First-principles data

reaction MoHCp(CO)3* → MoH(cyclo[CCHCHCHCH])(CO)3* + H* on Mo(110) precovered with 9.1 CO per nm², 1.75 nm² cell | r2SCAN+rVV10//rev-vdW-DF2 (remark: the same calculation in rev-vdW-DF2 missed its lab check on clean surfaces' barriers; the barrier may be too high, as the path starts above the reactants' lowest state; a lower path, on which other bonds change too, may exist; any barrier to entering the layer is left out) | apparent activation barrier, referenced to the gas-phase reactant -1.58 eV